Simulation summary

Calculations on ordered Rb$_{0.5}$K$_{0.5}$BiO$_{3}$ [No. 225] with r2SCAN, from the Fermi surface yield an average unscreened plasma frequency of 2.45 eV.

With Boltzmann transport in two models of scattering (r2SCAN's bands fitted to HSE06's, with spin-orbit coupling), we obtain for Zr2Ni2InBi [I-42d] (temperature: 900, bands: hse06, doping: 19) a two-signed Seebeck coefficient at 900 K of -127 μV K⁻¹.

Calculations on Li$_{3}$CaY$_{12}$O$_{12}$N$_{4}$ [No. 229] with r2SCAN meta-GGA yield a computed bandgap of 0.00 eV.

Calculations on CsZnScS$_{3}$ (cesium zinc scandium sulfide) [No. 62] with r2SCAN+rVV10 yield a formation energy per atom of -1.67 eV atom⁻¹.

With r2SCAN meta-GGA, we obtain for Ni$_{2}$Te$_{3}$O$_{8}$ [No. 15] a crystallographic density D$_{x}$ of 5.70 g/cm^3, an energy above the convex hull of competing phases of -19 meV atom⁻¹ and an energy of cohesion of 4.12 eV atom⁻¹.

Calculations on Li5NbO5 [C2/m] with DD-RSH-CAM with spin-orbit coupling yield a computed lowest direct band-to-band transition energy minus band gap in DD-RSH-CAM of 0.18 eV.

With Boltzmann equation in PET-MAD, on a structure that the potential relaxed and DFT didn't, we obtain for AlGeP [No. 156] (temperature: 300) a wave-like tunneling fraction of κ$_{L}$ at 300 K from the Boltzmann transport equation with a machine learning potential of 0.00 %, a four-phonon scattering fraction for heat-carrying phonons at 300 K (BTE, MLIP) of 8.0 %, a phonon mean-free-path at a normalised accumulated thermal conductivity of 0.5 at 300 K (Peierls–Boltzmann equation, ML interatomic potential) of 113.0 nm, a κ$_{lat}$ (a axis, 300 K, MLIP-BTE) of 47.38 W/mK, a lattice thermal conductivity along the b axis at 300 K from the Boltzmann transport equation with a machine-learning potential of 47.38 W/mK and a κ$_{L}$,c(300 K) from MLIP + phonon BTE of 25.47 W/mK.

Calculations on an intermetallic BaMg$_{3}$Ag$_{2}$(21$\bar{3}$0) slab [No. 191] with r2SCAN meta-GGA yield a vacuum work function of 2.96 eV.